Calculated properties

[DFT-r2SCAN] Mg2Sc2O5 [C2/m]: formation energy = -3.40 eV atom⁻¹
[DFT-r2SCAN] AgIr2O6Sc [Cmmm]: formation energy = -1.20 eV atom⁻¹
[DFT-r2SCAN] AlSeF7 [P1], no spin: formation energy = -2.67 eV atom⁻¹
[DFT-r2SCAN] TaW2Ge [Ama2]: formation energy = -0.03 eV atom⁻¹
[r2SCAN+U] Ni2FeNbO6 [R3]: formation energy = -1.96 eV atom⁻¹
[r2SCAN+rVV10] GeSeTe [P21/m]: formation energy = -0.04 eV atom⁻¹
[DFT-PBEsol] C2Ta2W [I4/mmm]: formation energy = -0.43 eV atom⁻¹
[r2SCAN+U] F4Fe3GaO4 [P21/m]: formation energy = -2.20 eV atom⁻¹